| compound | case | method | remark | result |
|---|---|---|---|---|
| InGaZnO4 (amorphous, surface OH: 6.9 nm⁻²) | band of the C-C stretch of CH3 bonded to C (mixed with the skeletal bend at SiH2 bonded to N and O; bend of OH bonded to Ga and In; the 4th highest in wavenumber of 4 such; one mode per cell) at the reacting site before the step O-SiH2(NHtBu)* + H2O → O-SiH2(OH)* + tBuNH2 (earlier: SiH2(NHtBu)2 binds at O-H and loses NHtBu as tBuNH2), lateral cell size 1.2 nm² | rev-vdW-DF2 | not checked against measurements; one small patch, and a learned potential made the glass | infrared intensity per cell for polarization perpendicular to the surface 14 km/mol |
| gas-phase reaction SiH(CH3)3 + PH3 → CH3SiH(CH3)PH2 + CH4 | - | ωB97X-D3(BJ) | - | Si-P bond length in the first product (bond formed by the reaction) 2.25 Å; Mayer bond order of the new Si-P bond in the first product 1.04; q_Hirshfeld(Si) in product 1 0.30 e; length of the new hydrogen–carbon bond in the second reaction product 1.10 Å; Mayer bond order of the second product's new hydrogen–carbon bond 1.00 |
| amorphous multicomponent oxide with In, Ga and Zn cations in a mole ratio of 3:1:1 | Ga atom (bonded to 4 O; 3.80 Å from the defect) at an O vacancy holding two H (charge 0; as two H on metals; the missing O was bonded to 4 In; nearest metals In at 2.1 Å, In at 2.2 Å, In at 2.4 Å, In at 2.6 Å and In at 3.8 Å) | LAK on r2SCAN geometries | such values missed their lab check; a learned potential made the glass; the structure isn't a minimum in HSE06 | gallium-71 quadrupolar coupling C_Q 24.3 MHz |
| reaction Ru(Me-amd)2(CO)2(g) + 1/2 CH3OH(g) → Ru(s) + 4 HCN(g) + 5/2 CO(g) + 4 CH4(g) | Me-amd: N,N'-dimethylacetamidinate | optB88-vdW//rev-vdW-DF2 | this method missed its lab check, putting depositions too far uphill | electronic energy of reaction 5.71 eV; reaction free energy ΔG(T = 200 °C, pi = 1 bar for each gas) -1.34 eV; reaction free energy ΔG(T = 300 °C, pi = 1 bar for each gas) -2.64 eV; reaction free energy ΔG(T = 400 °C, pi = 1 bar for each gas) -3.93 eV |